First-principles data

Sr2RuGa3 (P6_3/mmc, No. 194), (10-10) slab, slab thickness = 14.9 Å by BEEF-vdW -> electronic density of states near the Fermi level (within about 0.2 eV) 0.624 states/eV per atom
Ti3NbAl2C2 (P3m1), neutral Ti vacancy (site 2 of 3), 32-atom cell, from the pure elements by DFT-LDA (remark: doubtful: it includes the strain energy of another functional's geometry) -> formation energy 6.17 eV
YScPt2 (P2_1/m, No. 11), Pd_Pt (10-fold site), on 1 of 16 sublattice sites by HSE -> substitutional energy 0.65 eV
Bi6O3GeS5 (Cmme, No. 67), middle pair by r²SCAN (remark: doubtful: it includes the strain energy of another functional's geometry) -> pair binding energy (negative = bound) 0.166 eV
V4Pd (Fmmm, No. 69), (010) slab, slab thickness = 4.2 Å by r2SCAN+D3(BJ)-ATM -> surface energy per unit area 2.64 J m-2
Ti2Cr2GaS8 (Imm2, No. 44), P_S (next to 2 Cr, 1 Ga and 1 Ti), on 1 of 16 sublattice sites by HSE (remark: doubtful: it includes the strain energy of another functional's geometry) -> substitutional energy 1.68 eV
Y3Ag8 (C2/m, No. 12), (100) slab, slab thickness = 9.1 Å by GGA-PBEsol -> WF 3.77 eV
Hf2V3Rh (R-3m, No. 166), Zr_Hf, on 1 of 8 sublattice sites by r²SCAN -> substitutional energy 0.13 eV
W3CrB4 (P1, No. 1), Ga_B (site 4 of 4), on 1 of 16 sublattice sites by HSE -> electronic density of states near the Fermi level (within about 0.4 eV) 0.288 states/eV per atom
Zr3Ti3Ge2P (P-62m, No. 189), neutral V_Ge, relative to the pure elements, supercell of 27 atoms by SOGGA11 (remark: doubtful: it includes the strain energy of another functional's geometry) -> formation energy 4.15 eV
SrPd2Si2 (I4/mmm), (100) surface, 10.7 Å film by r²SCAN -> mean nearest-neighbor separation 2.582 Å, extent of the slab's atomic coordinates along the surface normal 8.842 Å, shortest interatomic distance 2.385 Å
GaB2P2Sb (P3m1, No. 156), (11-20) slab, slab thickness = 9.0 Å by DFT-LDA -> valence band maximum below the vacuum level 5.08 eV